PET-OMAD-S (machine-learned potential) predicts that 6H-SiC [P63mc] (started as P63mc (form 2)) has an E − E_ZB of 1.54 meV atom⁻¹.

WC gives rock-salt AlSb [Fm-3m] (remark: doubtful: it includes the strain energy of another functional's geometry) an E − E_ZB of 142.9 meV atom⁻¹.